Simulation summary

polar Pca2₁ phase of ZrO₂ with 3.12 cat.% Sr and compensating vacancies on 1.56% of O sites, +3% biaxial strain relative to the polar phase's (001) plane, lowest-energy orientation for this phase, one Zr₃₁SrO₆₃ SQS cell by r2SCAN+rVV10 (remark: not checked against measurements) → energy relative to the polar Pca21 film -24.4 meV per formula unit
aqueous-phase conversion of [Ge(C₂H₃O₂)(OH)₄]⁻ to [Ge(C₂H₃O₂)(OH)₅]²⁻ that consumes H₂O and liberates H⁺, ligand, in any protonation state: acetate by r2SCAN-D4/SMD//B3LYP-D4 with no outer waters and a literature proton hydration energy (remark: the same calculation in ωB97M-V/SMD missed its lab check; the method's mean absolute error on like measurements is 4.0 log units) → pKa at 25 °C 18.1
CH₃NC(CH₃)(O)NCH₂* on Co(0001) by RPBE//rev-vdW-DF2 (remark: the same calculation in rev-vdW-DF2 missed its lab check) → formation energy (against CH4(g), NH3(g), H2O(g) and H2(g)) 7.42 eV
amorphous oxide of In and Ga in the atomic ratio 1:2, H atom (of a hydroxyl; nearest O at 0.970 and 2.53 Å; its O has Ga at 1.97 Å (which has 5 O), Ga at 1.99 Å (6 O)) at interstitial H (charge +1; as a hydroxyl; nearest metals Ga at 2.5 Å, Ga at 2.5 Å, Ga at 2.7 Å, Ga at 3.3 Å and Ga at 3.5 Å) by r²SCAN (remark: such values missed their lab check, which had only other elements; a learned potential made the glass) → quadrupole coupling C_Q of ²H 0.288 MHz, field-gradient asymmetry η 0.01
hydroxylated α-cristobalite SiO₂(101) with 4.9 single silanols per nm², reaction O-InMe2* + H2O + H2O → O-InMe(OH)* + CH4 + H2O (co-reactant's ligand exchange; following O-H* + InMe3 → O-InMe2* + CH4; the grafted In is bonded to one O and one OH of the surface), surface cell area 1.63 nm² by r2SCAN+rVV10 (remark: not checked against measurements) → co-adsorption energy of both molecules before reaction (negative if bound) -1.41 eV, reaction energy (from the separated reactants to the separated products) -0.79 eV, reaction energy (from the separated reactants to the separated products, at the best site found) -0.97 eV, reaction energy (from the separated reactants to the adsorbed products, before desorption) -2.06 eV, desorption energy of both gaseous products 1.26 eV
V_O defect in the interface region of a-Al₂O₃ on a-In₃GaZn₂O₈, 2.2 Å into the amorphous Al2O3 from interface 1, total charge +1, reaction: H in the O vacancy → the vacancy + H on a nearby anion by r²SCAN (remark: one path at one site in one model; an end point may not be fully relaxed; more than one step, with one saddle converged; the path dips below its start; the reactants have a lower arrangement; the products have a lower arrangement; only H's modes are counted; not checked against measurements) → zero-point correction to the forward barrier (with hydrogen) -0.070 eV, zero-point correction to the forward barrier (with deuterium) -0.049 eV, zero-point correction to the reverse barrier (with hydrogen) -0.178 eV, zero-point correction to the reverse barrier (with deuterium) -0.126 eV, zero-point correction to the reaction energy (with hydrogen) 0.108 eV, zero-point correction to the reaction energy (with deuterium) 0.077 eV
Al3 Nb1 in I4/mmm, F interstitial (Fᵢ), lowest-energy site, F coordinated by 2 Al and 1 Nb by r²SCAN → shortest F-Al distance 1.80 Å, shortest F-Nb distance 2.19 Å, distance of F from the nearest ideal Al site 1.46 Å
monoclinic HfO2 in P21/c, interstitial Ag, net spin 1 μB at charge 0 and 0 μB at charge -1 by HISS (remark: one charge is never the lowest (negative U); one vibration describes it poorly; such barriers missed their lab check, and real ones can be far lower) → classical capture barrier from the configuration-coordinate curves (electron capture at charge 0) 0.00 eV, Marcus capture barrier (electron capture at charge 0) 0.00 eV
Zn(C₂H₅) adsorbed on Ru(0001) already carrying 11.8 O adatoms per square nanometre, 1.02 nm² surface supercell by optB88-vdW//rev-vdW-DF2 (remark: the same calculation in rev-vdW-DF2 missed its lab check on clean surfaces) → formation energy (against Zn(s), CH4(g) and H2(g)) 0.76 eV, change in adsorption energy from the clean surface (positive if weaker) 0.18 eV
monoclinic HfO₂, space group P21/c, doped with lead (6.25% of cation sites) and containing 3.12% compensating oxygen vacancies, fully relaxed, single Hf₃₀Pb₂O₆₂ SQS by r²SCAN (remark: not checked against measurements) → shortest edge of the pseudocubic cell 5.119 Å, middle edge of the pseudocubic cell 5.179 Å, longest edge of the pseudocubic cell 5.329 Å
amorphous indium zinc oxide (1:2 In:Zn) with one O replaced by N, O site originally coordinated by four In atoms at 2.11, 2.13, 2.26 and 2.32 Å by r²SCAN (remark: a learned potential made the glass; not checked against measurements, and a related check on crystals missed; a single hole may be bound too weakly; one site in one model) → transition level below conduction band (0/-1) 0.76 eV, transition level above valence band (0/-1) 0.21 eV
SiH3(NMe2) adsorbed on 4H-SiC(0001), with one OH on each top Si atom, molecular adsorbate, areal density 1.02 nm⁻² by r2SCAN+rVV10 (remark: an idealized termination) → shortest hydrogen bond (O-H···N, from the surface's H to the acceptor) 1.90 Å, largest change in Si-N bond length on adsorption 0.024 Å, largest change in Si-H bond length on adsorption -0.016 Å, largest change in C-N bond length on adsorption 0.013 Å
dissociative electron attachment to gas-phase Si₅H₁₂ producing Si(SiH₃)₃⁻ and SiH₃ by ωB97M-V//ωB97X-D3(BJ) (remark: not checked against measurements) → thermochemical threshold energy at 0 K 0.62 eV
non-crystalline Ta₂O₅ with 4.7 surface OH groups per square nanometer, bis(ethylcyclopentadienyl)ruthenium adsorbed on a full inhibitor layer of ethanol (bound by EtOH + OH* → C2H5O* + H2O; 4.7 per nm²), less one molecule per cell,, 1.27 nm² surface unit cell by transition-state theory on optB88-vdW//r2SCAN+rVV10 (remark: not checked against measurements; one patch of a glass that a learned potential made; the slab has a lower form; with estimated vibrations) → Arrhenius activation energy of molecular desorption (250 °C) 0.95 eV, log10 of the rate constant of molecular desorption in s⁻¹ (150 °C) 6.9, log10 of the rate constant of molecular desorption in s⁻¹ (250 °C) 9.1, log10 of the rate constant of molecular desorption in s⁻¹ (350 °C) 10.6
gas-phase ion-pair formation e⁻ + BMe(OMe)2 → BMe(OMe)⁺ + OCH3⁻ + e⁻ by CCSD(T)//ωB97X-D3(BJ) (remark: not checked against measurements) → thermochemical threshold energy at 0 K 9.98 eV
Si-terminated bare CoSi₂(111) surface (outermost trilayer Si-Co-Si), surface Co atom (bonded to 7 Si, and to C of the adsorbate; 0.3 Å below the adsorbate-free surface's top heavy atom) beside reacted Mo(CO)6 (split into C5MoO5 (on Co and Si) and CO (on Co)), adsorbate coverage of 0.91 per nm² by r2SCAN+rVV10 (remark: other products may be lower) → shortest bond length Co-Si 2.31 Å, longest bond length Co-Si 2.58 Å, bond length Co-C (to the adsorbate) 1.73 Å